Crystal  Space group  Functional  Result
MgCd4Se5  I-4  PET-OMAD-S+D3(BJ) (machine-learned potential)  elastic tensor component C44 19.53 GPa; Hill-averaged Poisson ratio 0.392; longitudinal wave speed cL in a polycrystal 3.659 km/s; transverse sound velocity vt of the polycrystalline aggregate 1.545 km/s; Debye temperature derived from elastic moduli 173.7 K
GaAl2BAs4  R3m  GFN1-xTB (tight binding)  elastic tensor component C44 24.67 GPa; Hill-averaged Poisson ratio 0.334; empirical-model Hv 4.483 GPa; longitudinal wave speed cL in a polycrystal 5.154 km/s; transverse sound velocity vt of the polycrystalline aggregate 2.573 km/s; Debye temperature derived from elastic moduli 316.1 K
Mo2Ru4AgAl  R-3m  MACE-MPA-0 (machine-learned potential)  elastic tensor component C44 61.05 GPa; Hill-averaged Poisson ratio 0.383; longitudinal wave speed cL in a polycrystal 5.813 km/s; transverse sound velocity vt of the polycrystalline aggregate 2.532 km/s; Debye temperature derived from elastic moduli 347.6 K
Zn2Si  Fm-3m  HISS  elastic tensor component C44 49.25 GPa; Hill-averaged Poisson ratio 0.293; longitudinal wave speed cL in a polycrystal 5.074 km/s; transverse sound velocity vt of the polycrystalline aggregate 2.747 km/s; Debye temperature derived from elastic moduli 355.6 K